DFT results

Crystal  Space group  Case  Method  Remark  Result  measured
LiThCu$_4$  P6$_3$mc, #186  (10$\bar{1}$0)-oriented surface  r2SCAN  on (10−10), C next to Th, H to Cu and Th  r2SCAN CH$_4$* dissociation barrier 0.79 eV; activation barrier E$_a$ for dissociative adsorption of CH$_4$(g) calculated with the r2SCAN functional 0.56 eV; energy of the CH$_4$ dissociation transition state with the r2SCAN functional 0.56 eV  -
HfInB  P$\bar{6}$m2, #187  -  r2SCAN  -  shear modulus 65.2 GPa; Young's modulus 167 GPa  -
Rb$_2$GeO$_3$  Cmc2$_1$, #36  -  r2SCAN  -  formation energy with respect to competing phases 26 meV atom⁻¹  -
tin dioxide (SnO$_2$)  Pnma, #62  -  r2SCAN  -  K$_0$ 78 GPa  bulk modulus = 417 GPa (PbCl2 type)
Ga3AsS3  Cm  -  HSE06  -  calculated minimum direct energy gap 2.81 eV; calculated fundamental gap including spin–orbit effects 2.70 eV  -
Rb$_2$SrSb$_4$O$_{12}$  R$\bar{3}$, #148  -  HSE06  -  calculated minimum direct energy gap 4.87 eV  -
ThGe  P6$_3$/mmc, #194  -  r2SCAN  -  K$_0$ 91 GPa  -
Nb3Ag  C2/m  (001) surface  the study of adsorption in HSE06+D4 (starting from r2SCAN's structures)  on one of two sides that nearly tie  O* adsorption energy ΔE$_{ads}$ (hybrid DFT, HSE06+D4) 2.11 eV  -
jeppeite (potassium hexatitanate)  C2/m, #12  (20$\bar{1}$)-oriented surface  r2SCAN  -  surface energy 0.8 J/m²  -
CuInSeS  I212121  -  r2SCAN  -  V/N 23 Å³ per atom  -
Ag$_2$Ga$_2$Te$_3$Se  C2, #5  -  r2SCAN+rVV10  -  calculated E$_{gap}$ 0.8 eV  -
Mg$_2$Zn$_2$TeS$_3$  P$\bar{4}$m2, #115  -  HSE06  -  calculated minimum direct energy gap 2.45 eV; calculated fundamental gap including spin–orbit effects 2.21 eV  -